Computed values

[GGA-PBE] cobalt nickel silicide (Co₄NiSi₁₀) (C2/m, No. 12), -3.6% [010] uniaxial strain: volume = 12.8 Å³/atom
[GGA-PBE] pyrochlore lead pyrotantalate (Fd-3m, No. 227), pressurized to 12 GPa: hole mass (harmonic mean over directions) = 1.898 m_e